Computed values

| Compound | Symmetry | Case | Method | Density of states within about 0.2 eV of the Fermi level [states/eV per atom] | Spin polarisation near the Fermi level [%] | Largest spin moment on one atom [μB] |
|---|---|---|---|---|---|---|
| Sb2V2P3Cl3 | Pmm2, no. 25 | 2 GPa | PBEsol | 0.734 | 23.28 | 1.515 |